First-principles data

Cs2TlWBr6 (#225) by r2SCAN+rVV10 → calculated minimum vertical gap between the valence and conduction bands 2.16 eV
BaLuCuSeS2 (#63) by HSE → calculated minimum vertical gap between the valence and conduction bands 2.16 eV, theoretical density 6.00 g cm⁻³
TlLaMnO4 (#129), double counting: following, kelvin: 600 by PBEsol+DMFT at 600 K → proportion of states on the magnetic ions at that gap's poorer edge 47 %
CaFeCo2B2 (#65) by r²SCAN → E_form -0.17 eV atom⁻¹